Simulation summary

Ni2PtAg3Bi6 (space group R-3), -0.5% biaxial strain in the (0001) plane by DFT (PBEsol) => cell volume per atom 22 Å3/atom
In3GaAl2As6 (space group P3m1) by DFT (PBEsol) => cell volume per atom 25 Å3/atom
Sn4GeTe5 (space group R-3m) by DFT-LDA => cell volume per atom 29 Å3/atom
K2 S3 Se1 Si1 Sr1 (space group P1, no. 1) by PET-MAD-S 1.6 (machine-learned potential) => cell volume per atom 27 Å3/atom
Cl1 F4 N1 O1 (space group I4cm, no. 108), under 3 GPa by rVV10 => cell volume per atom 13 Å3/atom
Ag3 Pt1 (space group Pm-3m, no. 221), uniaxially strained by +3% along [111] by EAM (force field) => cell volume per atom 16 Å3/atom
Ag2 Cu1 P1 Se4 (space group I-4, no. 82) by GAM => cell volume per atom 26 Å3/atom
Al1 Ca1 Ga3 (space group I4mm, no. 107), under 4 GPa by r²SCAN+D4 => cell volume per atom 19 Å3/atom